monoclinic HfO2 (P21/c), Tc on Hf's site, net spin 1 μB at charge +2 and 2 μB at charge +1
functional: HSE06 + one-dimensional multiphonon theory
remark: the host also self-traps holes; such values missed their lab check badly, and real capture can be far faster
direct multiphonon hole capture cross-section at 300 K, charge state +1: 1.2e-18 cm²
direct multiphonon hole capture cross-section at 150 K, charge state +1: 1.8e-19 cm²
direct multiphonon hole capture cross-section at 450 K, charge state +1: 2.7e-18 cm²
hole trapping coefficient at 300 K via direct multiphonon emission, trap charge state +1 prior to capture: 8.1e-12 cm³/s
apparent activation energy E<sub>σ</sub> for hole capture at charge +1, from the cross-section near 300 K: 0.06 eV